Computed values

BH3 adsorbed on Pt(111) by rev-vdW-DF2 -> shortest B–Pt bond length between adsorbate and surface 2.13 Å, shortest H–Pt bond length between adsorbate and surface 1.79 Å, r(B–H) within the adsorbate 1.34 Å